DFT results

At the r2SCAN+rVV10 level, CuNiO2 [C2/m] (-0.5% (001) biaxial strain) (remark: doubtful) shows a maximum atom-resolved spin moment of 1.546 μ_B, an elastic strain energy of 0.443 meV atom⁻¹ and a mean in-plane normal stress in the tension-positive convention of -1.504 GPa.